DFT results

Task: estimate the DFT (PBEsol) result for a neutral Te interstitial in Cu6NbWTe8 (P-4m2) (32-atom cell, from the pure elements).
Answer: E$_{f}$ 1.81 eV

Q: What does TM give for a neutral Mg vacancy (site 4 of 7) in Mg14YSn (Amm2) (32-atom cell, from the pure elements) (remark: doubtful: it includes the strain energy of another functional's geometry)?
A: The E$_{f}$ is 1.17 eV.